| Formula | Symmetry | System | Functional | Remark | Result |
|---|---|---|---|---|---|
| amorphous 10:1:1 indium-gallium-zinc oxide | - | In atom (bonded to 5 O; to 6 O without the defect; 2.52 Å from the defect) at interstitial H (charge -1; as H on metal; nearest metals In at 2.0 Å, In at 2.0 Å, In at 2.5 Å, In at 3.0 Å and Zn at 3.1 Å) | DFT (r2SCAN) | such values missed their lab check, which had only other elements; a learned potential made the glass; usually not the lowest form at this charge | ¹¹⁵In NMR quadrupolar coupling parameter C_Q 268 MHz; η$_Q$ 0.46 |
| Ru-on-Ru(0001) thermal ALD (Ru(cymene)(tmm) → H$_2$) | - | doses: 10 Pa for 2 s then 100 Pa for 10 s, with 5 s purges, cymene: p-cymene, tmm: trimethylenemethane | a mean-field microkinetic model on rev-vdW-DF2 (worse than guessing on published processes) | this model missed its lab check; the model has no sink for the precursor's carbon, so any that stays limits growth; self-limited growth, with solid C favoured | net Ru gain per ALD cycle at a substrate temperature of 400 °C 0.27 atoms/nm² |
| adsorbate-free Rh(111) | - | O atom (in CO; bonded to C; one of 2 alike) of reacted dicobalt hexacarbonyl tert-butylacetylene (split into C10H10Co2O4 (on Rh) and 2 × CO (on Rh)), coverage = 1.01/nm2 | PBEsol ΔSCF on r2SCAN+rVV10 geometries | its lab check passed, but had no case like this; other products may be lower | BE(O 1s) relative to the Fermi edge with single-line experimental calibration 530.41 eV |
| an isolated pair of neutral Ti and Nb atoms | - | lowest electronic state found, classical scattering by the repulsive part of the potential, by centre-of-mass energy | scalar-relativistic ωB97M-V | not checked against measurements | momentum transfer cross-section σ$_{mt}$ at a collision energy of 100 eV 3.73 Å²; momentum transfer cross-section σ$_{mt}$ at a collision energy of 300 eV 2.39 Å²; momentum transfer cross-section σ$_{mt}$ at a collision energy of 1000 eV 1.32 Å²; momentum transfer cross-section σ$_{mt}$ at a collision energy of 3000 eV 0.656 Å² |
| amorphous InGaZnO$_4$ generated with a cooling rate of 3 K/ps | - | Zn atom (bonded to 4 O; 3.23 Å from the defect) at an O vacancy holding one H (charge -1; as H on metal; the missing O was bonded to 3 In; nearest metals In at 1.6 Å, In at 2.1 Å, In at 2.2 Å, Ga at 2.9 Å and Ga at 3.5 Å) | LAK on r2SCAN geometries | such values missed their lab check; a learned potential made the glass; metals trap two of the electrons, and in HSE06 such forms are almost never as stable as charge +1 | ⁶⁷Zn NMR quadrupolar coupling parameter C_Q -27.1 MHz |
| a-Ta$_2$O$_5$ between two TiN(001) contacts (5.2 extra O/nm²) | - | N atom (bonded to 5 Ti at 2.06 to 2.17 Å and 1 Ta at 2.81 Å; in the electrode's outer plane) in a stack | LAK ΔSCF on r2SCAN geometries | atoms' shifts narrowly missed their lab check; one small model of the interface | N 1s XPS peak position in binding energy (E$_F$ = 0, calibrated to one measured peak) 396.42 eV; shift in N 1s binding energy from its average over the electrode's interior nitrogen atoms -0.79 eV |
| NiAs-type PtSb | P6$_3$/mmc, No. 194 | r²SCAN geometry | DFT (r2SCAN) | - | ρ₀λ product along a (constant mean free path approximation) 10.7 ×10⁻¹⁶ Ω m²; product of bulk resistivity and electron mean free path for current along c, with constant mean free path 11.0 ×10⁻¹⁶ Ω m²; resistivity-mean free path product ρλ in the constant-λ approximation (from the orientationally averaged conductivity) 10.8 ×10⁻¹⁶ Ω m² |
| aqueous cleavage of the Si-H bond of SiH(SiH3)2-H (a cluster model of silicon) by water (helped by F⁻) | - | plus 3 explicit H2O, etchant conc. 1 M, proceeding associatively | DLPNO-CCSD(T)/CBS//B3LYP-D4 plus ωB97M-V/SMD solvation | this method missed its lab check | Gibbs free energy barrier at 25 °C (largest rise from the reactants or any preceding minimum) 130.2 kJ/mol; base-10 logarithm of the per-bond Eyring rate in s⁻¹ at 25 °C and an etchant concentration of 1 mol L⁻¹ -10.0 |
| Ir/Ir(111), single adatom at a B-type step with alternating Ir and Sn edge atoms | - | - | transition-state theory on RPBE with r2SCAN+rVV10's prefactor | the same calculation in r2SCAN+rVV10 missed its lab check on barriers; the adatom is metastable, as it's lower once it enters or rearranges the surface; the added element's arrangement is assumed; the prefactor is assumed, and may be tenfold off | single-path rate of adatom descent at the step via atomic exchange at 25 °C 3.1e+07 s⁻¹; single-path rate of adatom descent at the step via atomic exchange at 100 °C 2.9e+08 s⁻¹; single-path rate of adatom descent at the step via atomic exchange at 250 °C 3.7e+09 s⁻¹; single-path rate of adatom descent at the step via atomic exchange at 400 °C 1.5e+10 s⁻¹ |
| AlMe3 adsorbed on fluorinated bixbyite Y2O3(111), with 9.3 F per nm² | - | intact molecule, surface coverage 0.52 nm^-2 | r2SCAN+rVV10 | one of several forms of this termination | Bader charge on the adsorbate (net, positive for electron loss) 0.04 e; vacuum level shift ΔE$_{vac}$ due to adsorption 0.38 eV |
| rutile TiO$_2$ supercell (8 formula units) with 1 Al substituting for Ti and 1 F for O | - | fully strained (110) epilayer on IrO$_2$, lowest-energy configuration sampled, SG Cm, axes as in ideal rutile, a ≤ b | r2SCAN+rVV10 | not checked against measurements; the cell is polar, so this may be a frozen ferroelectric's response; undoped rutile TiO2 comes out much too soft; includes local shifts around the defects | ionic polarisation using formal charges 35.2 μC cm⁻² |
| zinc-blende boron monophosphide | F$\bar{4}$3m, No. 216 | copper interstitial (Cu$_{i}$), q = +1, n$_{def}$ = 1 × 10²⁰ cm⁻³, no scattering by free carriers | HSE06 (partly with r2SCAN force constants) + T-matrix and Boltzmann transport | the same calculation in r2SCAN missed its lab check on dopants that give free carriers | decrease in the lattice contribution to the thermal conductivity at room temperature 63 %; additional thermal resistivity at room temperature 3.2 m K/kW |
| gas-phase reaction Ti(allyl)Cl3 → TiCl3 + allyl | - | - | r2SCAN-D4//PBE0-D3(BJ) | not checked against measurements | BDE at 298 K 179.1 kJ/mol |
| titanium monosilicide | Pnma, No. 62 | free-standing [001] NW (diameter 0.82 nm), 18-atom Ti$_9$Si$_9$ repeat unit, axial transport at 300 K | DFT (r2SCAN) | not checked against measurements; magnetic here, unlike the bulk, perhaps spuriously; very sensitive to the Fermi level; a lower magnetic state may have been missed | ballistic conductance G with a rigid -0.2 eV shift of the Fermi level 2.52 G₀; ballistic conductance G with a rigid -0.1 eV shift of the Fermi level 1.85 G₀; ballistic conductance G with a rigid +0.1 eV shift of the Fermi level 2.01 G₀; ballistic conductance G with a rigid +0.2 eV shift of the Fermi level 2.79 G₀ |
| fcc Cu Σ5 (310)[001] symmetric tilt grain boundary with Mo segregant | - | substitutional at Cu site, 2.47 solute atoms/nm² | LDA + Landauer transport | the same calculation in r2SCAN missed its lab check on pure metals' clean boundaries; what a magnetic solute adds depends strongly on the functional; the functionals differ on the solute's moment; may not be converged; its magnetic state is unsure | Δγ$_{GB}$ (specific resistance change from the clean GB) 0.501 fΩ m²; area-normalized resistance 0.649 fΩ m²; electron reflection coefficient R (mean) 42.7 %; ballistic Landauer conductance per unit area 0.6582 ×10¹⁵ S/m² |
| HfCl$_4$ adsorbed on bare Ge(111), with adatoms and rest atoms (2×2) | - | intact molecule, surface coverage 0.60 nm^-2 | ωB97M-V//r2SCAN+rVV10 | the same calculation in r2SCAN+rVV10 missed its lab check | adsorption energy (negative if bound) -1.21 eV |